GGA-PBEsol predicts that W substituting for Ir in L12 TiIr3 in Pm-3m (16.7% W) has a N(E) within ~0.4 eV of EF of 0.828 states/eV per atom. HSE06 predicts that a neutral iridium antisite on the tin site in Sr-Ir-Sn compound Sr₃Ir₄Sn₄ in I-42m (33-atom cell) has a N(E) within ~0.4 eV of EF of 0.361 states/eV per atom. rSCAN predicts that cubic Laves phase YbIr₂ has a N(E) within ~0.4 eV of EF of 0.807 states/eV per atom. optPBE-vdW predicts that a neutral rhodium antisite on the zinc site in Ir-Rh-Zn compound IrRh₂Zn in I-4m2 (32-atom cell) has a N(E) within ~0.4 eV of EF of 0.874 states/eV per atom.